formula  system  functional  shortest Y-Mo distance from the solute [Å]  Bader charge of the Y solute [e]  Voronoi volume of the Y solute [Å³]
yttrium at the [1-10] tilt Σ3 (112) symmetric coincidence-site-lattice grain boundary in BCC Mo  solute at its minimum-energy site, area per solute 0.73 nm²  r²SCAN  2.84  1.28  17.6